A random distribution of S on the Ru sublattice of Ru (space group P6_3/mmc, no. 194) (N_defects/N_sites = 12.0/100) was studied in DFT (PBEsol) (remark: many defects may have changed form on relaxing), where its shortest distance from S to the nearest S equals 2.93 Å, its shortest distance from S to the nearest Ru equals 2.18 Å and its shortest distance from Ru to the nearest Ru equals 2.46 Å.